Simulation summary

- solid Ga2(tBu)4(C2H6NO)2 (C2H6NO has SMILES CN(C)[O-]), crystal of discrete molecules packed in P-1, 2 f.u. in the primitive cell: rev-vdW-DF2 ⟨Ga–O⟩ 1.990 Å, ⟨Ga–C⟩ 2.044 Å, ⟨Ga–N⟩ 2.144 Å, smallest intermolecular O–H separation 2.52 Å, intermolecular d_min(H···H) 2.24 Å, smallest intermolecular C–H separation 2.91 Å
- amorphous ternary Ga-Zn-O oxide, Ga:Zn = 5:1 by atom count: r2SCAN (remark: a learned potential made the glass) average length of Ga-O bonds 1.896 Å, average length of Zn-O bonds 2.028 Å, mean Ga coordination number 4.42, mean Zn coordination number 4.33, mean O coordination number 3.11
- amorphous ternary Ga-Zn-O oxide, Ga:Zn = 1:1 by atom count: r2SCAN (remark: a learned potential made the glass) average length of Ga-O bonds 1.874 Å, average length of Zn-O bonds 2.006 Å, mean Ga coordination number 4.19, mean Zn coordination number 4.15, mean O coordination number 3.33